Compound & Symmetry & Case & Functional & Remark & Result \\
\hline
uncovered (111) face of silver & - & band of the antisymmetric deformation of CH3 bonded to N (the higher in wavenumber of 2 such; 2 modes per cell) at the reacting site after the step SiMe3(NMe2) → SiMe3* + NMe2*, 1.2 nm² per periodic cell & r2SCAN+rVV10 & such values missed their lab check in r2SCAN+rVV10; the product may have lower forms & harmonic band position averaged over modes with intensities as weights 1481 cm^-1; harmonic frequency ω of the deuterated analog (D for H) 1069 cm^-1 \\
wurtzite AlN & P63mc & Be on Al's site next to Be on Al's site, charge -1, spin 1/2, about Cs symmetry, nucleus: N with 1 Be at 1.71 Å and 3 Al at 1.88 Å, 3.22 Å from the atom with the most spin & PBEsol on HSE06 geometries & - & a_iso(¹⁴N) 1.46 MHz; nitrogen-14 anisotropic hyperfine parameter (A∥ − a)/2 1.39 MHz; e²Qq/h (¹⁴N) -0.32 MHz; spin density integrated over the atom's Voronoi cell 0.025 electrons \\
bare amorphous Al2O3 & - & surface Al atom (bonded to 5 O, and to F of the adsorbate; 0.9 Å below the adsorbate-free surface's top heavy atom) beside intact adsorbed WF6, coverage 0.90 per nm² & HSE06 ΔSCF on r2SCAN+rVV10 geometries & its lab check passed, but had no case like this; one small patch, and a learned potential made the glass; partly dissociated, with a bond stretched by over 18%; at best metastable, as a reacted form is lower & Al 2p3/2 binding energy shift relative to the substrate peak 0.36 eV \\
Mg diffusion along the coincidence-site-lattice interface between Cu(111) and O-terminated α-quartz SiO2(0001) & - & commensurate 4:1 interface supercell, rotated 0°, SiO2 strained 2.8%/2.8% & r²SCAN & this method missed its lab check; an idealized interface & energy of the Mg–vacancy pair on the Cu lattice sites above the Mg ground-state configuration there 0.00 eV; energy difference between the Mg interstitial or interstitialcy and the most stable state of Mg there 0.42 eV \\
Nb3B4 & Immm & - & LAK & not checked against measurements & ballistic-limit conductance per cross-sectional area, current crossing the (111) plane 0.721 ×10¹⁵ S/m²; average Sharvin conductance per unit area over all plane orientations 0.705 ×10¹⁵ S/m² \\
the aqueous cleavage of the Ga-N bond of Ga(OH)2(H2O)-NHGa(OH)2(H2O) (a cluster model of GaN) by acetic acid & - & 3 further explicit waters, etchant at 1 mol/L, a path on which the metal first binds the new group & r2SCAN-D4/SMD//B3LYP-D4 & this method missed its lab check; includes the metal's uptake of water; the metal may hold too few waters; forms with a further bridge, which can be much lower, were left out & G(reactant complex) − G(separated reactants) at 25 °C -18.4 kJ mol⁻¹; relative Gibbs energy ΔG of the intermediate (bond uncleaved, incoming non-water group bound to the metal, 25 °C, separated reactants as zero) -29.9 kJ mol⁻¹; ΔG of the product complex vs. separated reactants (25 °C) -46.5 kJ mol⁻¹ \\
3C-SiC & - & Er_Si, zero net charge, N↑ − N↓ = 1 & r2SCAN + T-matrix & not checked against measurements; leaves out scattering by the defect's spin or reorientation & ν_res, lowest resonant scattering frequency of phonons, sharp or broad, from phase shifts 2.7 THz \\
amorphous oxide of Ga and Zn in the atomic ratio 5:1 & - & O atom (bonded to 3 Ga; 3.94 Å from the defect) at an O vacancy with one H 2.9 Å away (charge -1; as H on metal; the missing O was bonded to 3 Ga; the metals nearest to the vacant site are Ga at 1.5 Å, Ga at 1.6 Å, Ga at 2.1 Å, Ga at 3.1 Å and Ga at 3.5 Å) & HSE06 on r2SCAN geometries & such values missed their lab check; a learned potential made the glass; metals trap two of the electrons & C_Q(¹⁷O) 6.00 MHz \\